Computed values

Within HSE06-D3//r²SCAN+rVV10, N2H4 on free-standing monolayer MoS2 with 1/16 of the top-layer S atoms removed (undissociated, 0.72 molecules/nm²) (remark: not checked against measurements) is found to have an adsorption energy (negative if bound) of -0.53 eV.